Calculated properties

## La-Lu-Cu-Sn compound La<sub>3</sub>LuCu<sub>4</sub>Sn<sub>2</sub> (Amm2, no. 38)
PET-OMat-S (machine-learned potential) results
lowest optical phonon frequency at Γ (imaginary shown as negative): 55.06 1/cm

## ZrPd<sub>2</sub>PtSi<sub>4</sub> (zirconium palladium platinum silicide) (Pm, no. 6)
MACE-MPA-0 (machine-learned potential) results
lowest optical phonon frequency at Γ (imaginary shown as negative): 59.28 1/cm

## Li-V-Pt-Cd compound LiVPtCd (F-43m, no. 216)
LDA results
lowest optical phonon frequency at Γ (imaginary shown as negative): 175.4 1/cm

## V<sub>2</sub>SiAs<sub>2</sub>S<sub>2</sub> (P-6m2, no. 187)
PET-MAD-S 1.6 (machine-learned potential) results
lowest optical phonon frequency at Γ (imaginary shown as negative): -309.3 1/cm

## Ti-Mo-Al compound TiMo<sub>4</sub>Al (C2/m, no. 12)
PET-OMat-S (machine-learned potential) results
lowest optical phonon frequency at Γ (imaginary shown as negative): 148.5 1/cm

## Au3Cu2 (R-3m)
SevenNet-l3i5 (machine-learned potential) results
lowest optical phonon frequency at Γ (imaginary shown as negative): 30.41 1/cm

## K-Na-Bi compound K<sub>2</sub>NaBi (P6<sub>3</sub>/mmc, no. 194)
PBEsol results
lowest optical phonon frequency at Γ (imaginary shown as negative): 31.87 1/cm

## Fe-Ru-Pd compound Fe<sub>2</sub>Ru<sub>9</sub>Pd (P4/mmm, no. 123)
PET-OMat-S (machine-learned potential) results
lowest optical phonon frequency at Γ (imaginary shown as negative): 98.00 1/cm

## Mn3FePt4 (P2/m)
PET-OMat-S (machine-learned potential) results
lowest optical phonon frequency at Γ (imaginary shown as negative): 50.05 1/cm

## SrGaSiH (P3m1, no. 156), +2.4% biaxial strain in the (10-10) plane, other dimensions held
HSE06 results
lowest optical phonon frequency at Γ (imaginary shown as negative): 113.3 1/cm

## Au-Pd compound AuPd<sub>4</sub> (I4/mmm, no. 139)
PET-MAD-S 1.6 (machine-learned potential) results
lowest optical phonon frequency at Γ (imaginary shown as negative): 66.75 1/cm

## Ba<sub>3</sub>Sr<sub>3</sub>Zn<sub>2</sub>CdIn<sub>3</sub> (Imm2, no. 44)
PET-OMAD-S (machine-learned potential) results
lowest optical phonon frequency at Γ (imaginary shown as negative): 25.10 1/cm

## monoclinic Ba<sub>2</sub>BiTaO<sub>6</sub>, +2% uniaxial strain along [100]
PBEsol results
lowest optical phonon frequency at Γ (imaginary shown as negative): 34.63 1/cm
⟨ε<sub>∞</sub>⟩: 5.698
isotropically averaged refractive index n(λ → ∞): 2.387

## Au-Cu-Ga-Al compound AuCuGaAl (F-43m, no. 216)
HSE06 results
lowest optical phonon frequency at Γ (imaginary shown as negative): 68.78 1/cm

## CaIr2In2 (I4/mmm), started as Fmmm
MACE-MPA-0 (machine-learned potential) results
lowest optical phonon frequency at Γ (imaginary shown as negative): 66.45 1/cm

## Mg-Ru-Ga compound MgRuGa (Amm2, no. 38)
HSE06 results
lowest optical phonon frequency at Γ (imaginary shown as negative): 87.35 1/cm